Calculated properties

TiFe4Pt in No. 216 was studied in r2SCAN, where its EFG Vzz (Ti) equals 0.00 ×10²¹ V/m², its EFG Vzz (Fe) equals -5.81 ×10²¹ V/m², its Fe quadrupolar asymmetry parameter ηQ equals 0.00 and its EFG Vzz (Pt) equals 0.00 ×10²¹ V/m².
Y4MgGa3 in No. 123 was studied in r2SCAN, where its volume per atom equals 23.6 A^3/atom.
Within r2SCAN, FrAlH2 in No. 63 is found to have an EFG Vzz (H) of 0.80 ×10²¹ V/m², a H quadrupolar asymmetry parameter ηQ of 0.03, an abs(CQ) for H of 0.055 MHz and a highest H NQR frequency of 0.042 MHz.
RbBeCl3 in No. 12 was studied in r2SCAN+rVV10, where its abs(CQ) for Be equals 0.314 MHz and its highest Be NQR frequency equals 0.178 MHz.